When a Zn atom (neighbours O at 1.88, 1.93 and 2.03 Å; H at 1.66 Å; nearest metal Zn at 2.66 Å; 1.66 Å from the defect) at interstitial H (charge -1; as H on metal; nearest metals Zn at 1.7 Å, Zn at 1.8 Å, Zn at 1.9 Å, Ga at 3.5 Å and In at 3.5 Å) in amorphous In-Ga-Zn oxide (In:Ga:Zn = 2:1:3) is calculated with r²SCAN ΔSCF (remark: not checked against measurements; a learned potential made the glass; usually not the lowest form at this charge; includes a lasting rearrangement of the glass; without the cell's charged background, about 0.2 eV higher per unit of positive charge), the ΔBE(Zn 2p) relative to the Zn mean in the defect-free film is -0.32 eV.